DFT results

BaCaMgP₂ (Cmc2₁) | HSE | energy of formation: -1.2 eV per atom
HfSbTe (Immm) | r²SCAN | energy of formation: -0.7 eV per atom
MnIr₂ (Immm) | r²SCAN | energy of formation: -0.2 eV per atom
Sc₂Rh₅P₂ (P4/mmm) | r2SCAN+rVV10 | energy of formation: -1.0 eV per atom
2H delafossite copper aluminum oxide | r2SCAN+U+rVV10 | energy of formation: -2.4 eV per atom
Y2CuGe (Amm2) | r²SCAN | energy of formation: -0.7 eV per atom
Rb2SeO4 (Pnma) | r²SCAN | energy of formation: -1.5 eV per atom [measured: formation enthalpy -1114.2 kJ/mol, or -1.6497 eV/atom (298 K)]
Hf2B3 (Cmcm) | r²SCAN | energy of formation: -1.0 eV per atom
BaBPO5 (P3221) | r²SCAN | energy of formation: -2.9 eV per atom
La₂SnSi₂ (P4/mbm) | r2SCAN+rVV10 | energy of formation: -0.8 eV per atom
Sr₂Cu₂ZrSe₅ (C2/m) | HSE | energy of formation: -1.5 eV per atom
BaYAgSe₃ (Cmcm) | HSEsol | energy of formation: -1.8 eV per atom
Zr2Al3C4 (P63/mmc) | r²SCAN | energy of formation: -0.6 eV per atom
3R-silver nickelate | r²SCAN | energy of formation: -0.8 eV per atom
MnSn₂O₆ (P4₂/mnm) | r2SCAN+U | energy of formation: -1.9 eV per atom
HfZr₃C₄ (Pm3̄m) | r²SCAN | energy of formation: -1.0 eV per atom
HoFe₃B₂ (P6/mmm) | r2SCAN+rVV10 | energy of formation: -0.3 eV per atom
Rb3Tl3Bi2 (Cmcm) | r²SCAN | energy of formation: -0.3 eV per atom
Sr₃Al₃NbSi₂O₁₄ (P321) | HSE | energy of formation: -3.1 eV per atom
Cu₂SiTe₂S (Cmc2₁) | r²SCAN | energy of formation: -0.2 eV per atom
Sc₄GeS₃ (Cmmm) | r²SCAN | energy of formation: -1.9 eV per atom
CuAlTeS (Cc) | HSE | energy of formation: -0.7 eV per atom
As₃Se₂ (R3̄m) | vdW-DF-cx | energy of formation: 0.0 eV per atom
HgBeTe2 (I-42d) | HSE | energy of formation: -0.4 eV per atom
magnesium pyrosulfate (MgS₂O₇) (P1̄) | r²SCAN | energy of formation: -1.8 eV per atom
InZrS2 (P-3m1) | r2SCAN+rVV10 | energy of formation: -1.3 eV per atom
Co3CuN (Pm-3m) | revTPSS | energy of formation: 0.1 eV per atom
Sc3Te4 (I4/mmm) | r²SCAN | energy of formation: -1.4 eV per atom
Cu₂InAlS₄ (I4̄) | r²SCAN | energy of formation: -0.8 eV per atom
lanthanum tungsten nitride (LaWN₃) (R3c) | r2SCAN+D4 | energy of formation: -1.3 eV per atom
ScTi₂N₃ (P3̄m1) | r²SCAN | energy of formation: -2.0 eV per atom
La₆Rh₂Ag (P3̄1m) | r²SCAN | energy of formation: -0.4 eV per atom